First-principles data

We ran r2SCAN on the neutral V_Zn defect (site 2 of 4) in ZnSe (R3m, #160) (32-atom cell, Se-rich) and found that its defect formation energy is 2.0 eV.
When SnGeSeTe (R3m, #160) is calculated with r2SCAN, the calculated smallest valence-to-conduction band gap at the same k-point is 0.294 eV.
We ran PBEsol on the Ge_As defect in CuAsSe (Pnma, #62) (1 in 8) and found that its substitution energy E_sub is -0.3 eV.
When Mg4NiCu (P4/mcc, #124) is calculated with r2SCAN+rVV10, the calculated electronic band gap is 0.0 eV.
When the neutral V_Si defect (site 1 of 3) in Ca2RhPt3Si4 (P-4m2, #115) (40-atom cell, from the pure elements) is calculated with LDA (remark: doubtful: it includes the strain energy of another functional's geometry), the defect formation energy is 1.7 eV.
When a free-standing 2D crystal of SnHgSe2 (R3m, #160) (3 layers) is calculated with LDA, the cleavage energy is 0.4 J m⁻².
We ran r2SCAN on a (100)-oriented Be3ZnO4 surface (I-42m, #121) (6.0 Å film) and found that its electron affinity (EA) is 6.2 eV.
When the P_Te defect (next to 2 Bi, 3 In and 1 Sb) in In2BiSbTe4 (P2/m, #10) (1 in 16) is calculated with MS1 (remark: doubtful: it includes the strain energy of another functional's geometry), the substitution energy E_sub is 0.7 eV.
We ran GW (G0W0 from r2SCAN) on the Ag_Mn defect in HMnNiO3 (Cmc21, #36) (1 in 4) and found that its calculated widest band gap in the vicinity of the Fermi level is 1.781 eV and its calculated occupied-unoccupied gap is 1.781 eV.
We ran HSE06 on Zn substituting for Fe in FeRh4Si2 (R-3m) (1 in 4) (remark: doubtful: it includes the strain energy of another functional's geometry) and found that its substitution energy E_sub is -0.1 eV.
When Ag2In3 (P4/mbm) is calculated with r2SCAN (remark: doubtful), the N(E) within ~0.2 eV of E_F is 0.357 states/eV per atom.
When Y3Pt (Pnma, #62) is calculated with MACE-MPA-0 (machine-learned potential), the E_f is -0.7 eV atom⁻¹.
When a (010)-oriented AgZnGaS3 surface (Cm, #8) (5.7 Å film) is calculated with PBEsol, the ionisation energy is 5.9 eV.
We ran SCAN+rVV10 on a (110)-oriented Mg3ZnIn surface (C2/m, #12) (8.1 Å film) and found that its calculated electronic band gap is 0.0 eV.
We ran r2SCAN on a free-standing 2D crystal of VCdI4 and found that its calculated widest band gap in the vicinity of the Fermi level is 1.401 eV and its calculated occupied-unoccupied gap is 1.401 eV.
When a (010)-oriented Pd2NiTe4 surface (C2/m, #12) (10.2 Å film) is calculated with r2SCAN, the surface energy γ is 0.5 J m⁻².